| compound | space group | system | method | remark | electron affinity [eV] | experimental value |
|---|---|---|---|---|---|---|
| InGa2Al2As5 | I-4m2 | (100) surface, 4.1 Å film | revPBE+D3(BJ) | - | 3.52 | - |
| InGaS$_2$ | - | point defect V$_{S}$ (q = 0) (next to 3 Ga) in a sheet, supercell of 36 atoms | PBE | doubtful | 4.91 | - |
| NaAgClBr | R3m | (11$\bar{2}$0)-oriented surface, 8.3 Å thick film | LDA | - | 3.74 | - |
| zinc-blende InSb | F-43m | (110) surface, 7.0 Å film | PBE | - | 4.27 | electron affinity 4.59 eV (single crystal, (110) face, photoelectric threshold minus gap) |
| SrF$_2$ | - | slab cut parallel to the (110) plane, thickness of about 8 Å, with substitution of the outermost Sr by Ca | PBE | - | 1.23 | - |
| Cd2SSe | Pmn21 | (100) surface, 6.3 Å film | r²SCAN | - | 3.98 | - |
| beta-BiF$_3$ | - | (001)-oriented surface, 7.6 Å thick film | HSE06 | - | 3.00 | - |
| norsethite BaMgC$_2$O$_6$ | R$\bar{3}$m | (11$\bar{2}$0)-oriented surface, 7.6 Å thick film | r²SCAN | - | 2.36 | - |